Computed values

amorphous In-Ga-Zn oxide (In:Ga:Zn = 1:4:1), O atom (neighbours Ga at 1.80 Å (which has 4 O), Ga at 1.92 Å (6 O), Ga at 1.93 Å (5 O)), defect-free, quenched sample 2, 1 eV broadening, energy scale calibrated to ZnO's measured peak
functional: r2SCAN with a full core hole
remark: not checked against measurements; a learned potential made the glass
O K-edge XANES peak height (absolute cross section, peak 1 of 3): 0.80 Mb
O K-edge absorption cross section at the 2nd of 3 peaks: 0.94 Mb
O K-edge NEXAFS cross section at the 3rd of 3 maxima: 0.91 Mb

α-cristobalite SiO2(101) surface with 4.9 NH2/nm², band of the antisymmetric Hf-Cl stretch of Cl bonded to Hf (mixed with the symmetric Hf-N stretch of NH2 bonded to Hf and Si; one mode per cell) at the reacting site after the step N-H* + HfCl4 → N-HfCl3* + HCl, 1.6 nm² cell
functional: HSE06-D3(BJ)
remark: one of several forms of this termination; the product may have lower forms
average length of the bonds undergoing the stretching vibration: 2.409 angstrom